Within LAK on r2SCAN geometries, an O atom (bonded to 1 In and 3 Zn; 3.87 Å from the defect) at interstitial H (charge +1; as a hydroxyl; nearest metals Zn at 2.4 Å, Zn at 2.5 Å, Zn at 2.7 Å, In at 2.8 Å and Zn at 3.0 Å) in amorphous InZnO_x (In/Zn = 1/3) (remark: such values missed their lab check; a learned potential made the glass) is found to have a nuclear quadrupole coupling constant C_Q of ¹⁷O of 0.69 MHz.